Computed values

| Crystal | Symmetry | Method | Remark | Electron-phonon coupling constant λ | Transport electron-phonon coupling constant λ$_{tr}$ along a | Electron–phonon transport coupling parameter λ$_{tr}$ for current along b | λ$_{tr}$,c | Allen-Dynes logarithmic average phonon frequency [meV] |
|---|---|---|---|---|---|---|---|---|
| CaNiIn$_4$ | Cmcm | r2SCAN+SOC | not checked against measurements | 0.312 | 0.299 | 0.322 | 0.329 | 10.5 |